Compound & Space group & Method & Remark & Energy of mixing from BaPbO3 and SrPbO3 in the Imma structure [meV/atom] \\
\hline
BaSrPb2O6 & No. 44 & AM05 & doubtful: the cell and its end members may not have kept one structure & 4.594 \\